Computed values

| Crystal | Case | Theory | Remark | Result |
|---|---|---|---|---|
| wurtzite Al0.75Sc0.25N:Si with 6.25% cation-site substitution and 2.08% of cation sites vacant for charge compensation | (0001) film, biaxial strain ε = -3%, one Al32Sc12Si3N48 quasirandom cell, no domain walls | DFT-PBEsol | not checked against measurements | piezoelectric tensor component e33 1.48 C m⁻²; piezoelectric tensor component e31 -0.73 C m⁻²; piezoelectric tensor component e15 -0.55 C m⁻²; e31,f piezoelectric coefficient of a substrate-clamped film -1.35 C m⁻² |
| a vacancy of Se in free-standing monolayer SnSe (puckered) | - | dielectric-dependent range-separated hybrid r²SCAN | an unsure charge correction; such values missed their lab check | (+1/+2) CTL above the VBM 0.56 eV; (+1/+2) CTL below the CBM 1.63 eV; (+2/+1) charge transition level relative to the vacuum level -4.52 eV; (-2/0) CTL above the VBM 1.38 eV; (-2/0) CTL below the CBM 0.81 eV; (0/-2) charge transition level relative to the vacuum level -3.70 eV |
| rutile TiO2 with 2 Ti replaced by Al and 2 interstitial hydrogen in a supercell of 8 formula units | lowest-energy config. found, stress = 0, SG P1, ideal rutile axes, a ≤ b | DFT-PBEsol | the same calculation in PBEsol on the r2SCAN+rVV10 structure missed its lab check | a-axis high-frequency permittivity ε∞ 5.59; optical dielectric constant along the b axis 5.69; ε^∞_cc 6.67 |
| one Nb atom on free-standing monolayer 1H-MoS2 with a vacancy of one Mo and three of its S neighbours (cut from the upper face) | - | r²SCAN+rVV10 | not checked against measurements; leaving the opening costs more | permeation barrier across the sheet, referenced to the lowest-energy site 1.76 eV |